First-principles data

According to PBEsol on r2SCAN geometries, the point defect Pt_Mo in moly disilicide in No. 139 (remark: not checked against measurements; may not be converged with the cell's size) has a solution energy of Pt relative to bulk Pt and bulk Mo of 1.98 eV.